{"formula": "monoclinic ZrGeSi4N8", "sg": "Pm", "xc": "PBEsol", "remark": "doubtful: the cell and its end members may not have kept one structure", "energy of mixing from GeSi2N4 and ZrSi2N4 in the P21/m structure [meV/atom]": 33.41}